Calculated properties

CuLiZn₂ in Immm was studied in HSE, where its computed band gap equals 0.00 eV. Within DFT-LDA, BiF₂O₆S₂Sb in Pm is found to have a computed band gap of 3.05 eV. AlSe in R3m was studied in HSE06+D3(BJ), where its computed band gap equals 1.71 eV. Within GGA-PBEsol, As₂Ba₂OPb₂ in I4/mmm (constrained to the Ba₂Ca₂As₂O lattice) is found to have a computed band gap of 0.00 eV. Within HSE, BiBr₆CsPb in P312 (constrained to the CsPbBiCl₆ lattice) is found to have a computed band gap of 3.81 eV. Cu₂LaZn₂ in I4/mmm was studied in DFT-LDA, where its computed band gap equals 0.00 eV. ordered Mg₀.₂₅Zn₀.₇₅Se in P4̄3m was studied in TASK, where its computed band gap equals 3.18 eV. ordered PbCdS₀.₅Se₁.₅ in Pm was studied in vdW-DF-cx, where its computed band gap equals 0.44 eV. ordered KRbSe₀.₅Te₀.₅ in R3m was studied in AM05, where its computed band gap equals 1.98 eV. Within r2SCAN+D3(BJ), ordered LiGa₀.₅Al₀.₅Se₂ in I4̄2m is found to have a computed band gap of 2.23 eV. Within PBEsol+DMFT, ordered W₀.₇₅Mo₀.₂₅Se₂ in P6̄m2 is found to have a computed band gap of 0.89 eV. Within r²SCAN, ordered Si₀.₅Ge₀.₂₅Sn₀.₂₅ in R3m (at a pressure of 2 GPa) (remark: doubtful: the gap is so narrow that the bands may be crossed or inverted) is found to have a computed band gap of 0.11 eV. Within GGA-PBEsol, spinel Ga₂O₄Zn in Fd3̄m (+3% uniaxial strain parallel to [110]) is found to have a computed band gap of 2.36 eV. Within HSE, PtRu in P4/mmm (+4.5% [100]/[001] shear strain) is found to have a computed band gap of 0.00 eV. Within B3LYP, HfSSe₇Sn₃ in P3m1 is found to have a computed band gap of 1.55 eV. Within r2SCAN+SOC, ordered Ge₀.₅Sn₀.₅S in C2/m is found to have a computed band gap of 0.00 eV.